First-principles data

compound & case & functional & remark & volume per cation at the transition state [Å^3] & calculated VBM–CBM gap (at the transition state) [eV] \\
\hline
polar orthorhombic (Pca21) Hf0.5Zr0.5O2 with Ba on 3.12% of the cation sites and compensating vacancies on 1.56% of the O sites & ε = +2% (biaxial), (001) film, Zr16Hf15BaO63 SQS supercell, uniform P reversal, spacer and polar layers trading places & r2SCAN+rVV10 & - & 35.04 & 4.1 \\
cation-codoped polar orthorhombic HfO2 containing La (3.12% of cation sites) and P (3.12% of cation sites) & fully relaxed at zero stress, one Hf30LaPO64 special quasirandom structure, uniform switching path that exchanges the polar and spacer layers & r2SCAN+rVV10 & another path to the same state is lower & 36.17 & 4.4 \\